Computed values

formula, case, method, remark, result
isolated Be⁰–Ne⁰ atom pair, "most stable electronic state found, E = 0 for the dissociated atoms", scalar-relativistic LDA, not checked against measurements, interaction energy (2 Å apart) 0.359 eV; interaction energy (2.2 Å apart) 0.191 eV; interaction energy (2.4 Å apart) 0.086 eV; interaction energy (2.6 Å apart) 0.024 eV; interaction energy (2.8 Å apart) -0.008 eV; interaction energy (3 Å apart) -0.021 eV
isolated Ar⁰–Au⁰ atom pair, "most stable electronic state found, E = 0 for the dissociated atoms", scalar-relativistic CCSD(T), not checked against measurements, interaction energy (1 Å apart) 151.7 eV; interaction energy (1.1 Å apart) 97.95 eV; interaction energy (1.2 Å apart) 64.29 eV; interaction energy (1.3 Å apart) 42.47 eV; interaction energy (1.4 Å apart) 28.07 eV; interaction energy (1.5 Å apart) 18.51 eV